DFT results

According to r²SCAN, the 237Np Mössbauer spectrum of Ca1 Np1 O6 Pt1 in P-31c has a δ(Np) relative to NpAl2 of -59 mm/s.

At the r²SCAN level, Rh2 Sr1 Zn2 in I4/mmm shows a ρλ product along the least favorable axis of 26.1 ×10⁻¹⁶ Ω m².

At the r²SCAN level, Ni9 Si2 Ta1 in P4/mmm shows a mean Bader atomic volume of tantalum of 12.0 Å^3, a mean Bader atomic volume of nickel of 10.8 Å^3 and a mean Bader atomic volume of silicon of 11.2 Å^3.

At the r²SCAN+rVV10 level, Ca1 Cl4 In1 K1 in I4mm shows an effective mass of conduction electrons within the a–b plane of 0.64 m_e.

At the r²SCAN level, ScNbCu in P4/nmm shows a small-sphere absorption in water over the 400–700 nm range of 13 μm²/μm³ and a small-sphere absorption in water over the 700–1350 nm range of 5.6 μm²/μm³.

At the r²SCAN level, Ga1 Hf1 N1 V1 in P-3m1 shows an abs(m_spin) on V (SOC) of 0.95 μB.

According to r²SCAN+rVV10, O2 Sb3 Sr6 in I4/mmm has a first-neighbor distance r(Sr–O) of 2.42 Å and a first-neighbor distance r(Sr–Sb) of 3.36 Å.

At the r²SCAN+SOC level, Co2 S4 Zn1 in Fd-3m shows a VB spin splitting of 0.00 meV, an α (VB spin splitting) of 0.00 eV Å, a conduction-band spin splitting of 0.00 meV and a conduction band spin splitting parameter α_c of 0.00 eV Å.

According to r²SCAN+rVV10, As1 La1 O1 Sr1 in Pmc2_1 has a first-neighbor distance r(La–O) of 2.32 Å, a first-neighbor distance r(Sr–O) of 2.45 Å and a first-neighbor distance r(Sr–As) of 3.10 Å.

According to r²SCAN+rVV10, Cs2 Sc1 Te3 in Cmcm has a main component V_zz of the EFG tensor at Cs of 4.31 ×10²¹ V/m², a quadrupole asymmetry parameter for cesium of 0.40, an absolute value of the nuclear quadrupole coupling constant of cesium of 0.357 MHz, a position of the highest-frequency peak in the cesium NQR spectrum of 0.075 MHz, a main component V_zz of the EFG tensor at Sc of 1.72 ×10²¹ V/m² and a quadrupole asymmetry parameter for scandium of 0.11.

According to r²SCAN+U, K3 Li1 Ni1 O4 in C2/c has an electron effective mass at 13° from the normal to the bc plane of 2.8 m_e, an electron effective mass along b of 4.5 m_e and an electron effective mass along a direction 13° from [001] of 6.3 m_e.

According to r²SCAN+rVV10, C16H28MnN10O10 in P-1 has a first-neighbor distance r(O–H) of 0.97 Å, a first-neighbor distance r(C–H) of 1.08 Å, a first-neighbor distance r(C–O) of 1.25 Å, a shortest N–N distance of 1.31 Å, a first-neighbor distance r(C–N) of 1.32 Å and a first-neighbor distance r(Mn–O) of 2.16 Å.